Simulation summary

At the r²SCAN level, the (001) surface of NaAlH4 (I41/a) shows a surface energy of 0.2 J/m2.
According to r²SCAN, the Pd2ScB (10-11) surface (P6222) has a surface energy of 1.8 J/m2.
According to r²SCAN, the scheelite-type scandium orthovanadate (1 0 1) surface (I41/a) has a surface energy of 0.9 J/m2.
According to r²SCAN, the orthorhombic perovskite sodium magnesium hydride (1 0 0) surface has a surface energy of 0.6 J/m2.
At the r²SCAN level, the Al2CaSb2O7 (10-14) surface (R32) shows a surface energy of 1.0 J/m2.
At the r²SCAN+rVV10 level, the Sn2HgMgP4 (0 0 1) surface (I-4) shows a surface energy of 0.8 J/m2.
At the r²SCAN level, the Mg2BaP2 (10-11) surface (P-3m1) shows a surface energy of 0.5 J/m2.
At the r²SCAN+rVV10 level, the Hf5Te4 (2 1 0) surface (I4/m) shows a surface energy of 0.9 J/m2.
At the r²SCAN+rVV10 level, the (1 0 1) facet of tetrachlorodiphosphine (P2Cl4) (P-1) shows a surface energy of 0.1 J/m2.
According to r²SCAN, the Ag3CsSe2 (1 1 1) surface (C2/m) (remark: perhaps lowered by a distortion) has a surface energy of 0.3 J/m2.
At the r²SCAN level, the beta-K2SO4-type caesium selenate (0 1 0) surface (Pnma) shows a surface energy of 0.2 J/m2.
According to r²SCAN, the (0 0 1) facet of niobium monophosphide (NbP) (I41md) has a surface energy of 2.4 J/m2.
According to r²SCAN+rVV10, the Pb2K2O3 (3 0 1) surface (I213) (remark: may be polar) has a surface energy of 0.7 J/m2.
According to r²SCAN, the tetragonal cadmium diphosphide (1 1 0) surface has a surface energy of 0.7 J/m2.
According to r²SCAN+rVV10, the PbLiCl3 (0 1 1) surface (Cmcm) has a surface energy of 0.3 J/m2.
At the r²SCAN level, the Ni3Sc2Si4 (0 1 0) surface (Cmce) (spin polarization neglected) shows a surface energy of 1.8 J/m2.
According to r²SCAN+rVV10, the half-Heusler BiNiY (1 1 0) surface (spin polarization neglected) has a surface energy of 1.4 J/m2.
At the r²SCAN level, the AlSi2P (0 0 1) surface (I-42d) shows a surface energy of 1.1 J/m2.
At the r²SCAN+rVV10 level, the ordered Mg0.5Cd0.5S (0 0 1) surface (P-4m2) shows a surface energy of 0.8 J/m2.
According to r²SCAN, the Sn2CuCoZr2 (01-12) surface (P3m1) has a surface energy of 1.6 J/m2.
At the r²SCAN level, the Fe2NaK3O8 (11-20) surface (P-3m1) shows a surface energy of 0.3 J/m2.
As measured, SiC (hexagonal, P63mc) has a mean surface energy of 3 J/m². According to r²SCAN+rVV10, the 2H-carborundum (11-20) surface (P63mc) has a surface energy of 3.1 J/m2.
According to r²SCAN, the IrNb3 (1 1 0) surface (Pm-3n) has a surface energy of 2.9 J/m2.
According to r²SCAN+rVV10, the (20-21) facet of calcium hydroxide chloride (Ca(OH)Cl) (P63mc) has a surface energy of 0.6 J/m2.